Computed values

* In2MnZr2S6 (space group C2/m), (010) surface, 16.3 Å film: HSE06 (remark: not the ground state) net spin moment 0.5 μB per atom